Calculated properties

Calculations on a nanosheet of Hf3ZrSeS7 with DFT-PBEsol (remark: doubtful: it includes the strain energy of another functional's geometry) yield an alloy formation energy referenced to the corresponding Hf3ZrS8 and Hf3ZrSe8 sheets of 0.801 meV per atom.